compound	symmetry	functional	volume per atom [A^3/atom]
Cd1 Na4 S4 Zn1	No. 23	PET-MAD-S 1.6+D3(BJ) (machine-learned potential)	22
ordered Ba0.25Sr0.75Si2	No. 155	r²SCAN+rVV10	24
Al12 As1 P9 Sb2	No. 8	DFT-PBE	22
Cd3 In3 Mg2	No. 1	DFT-PBEsol	22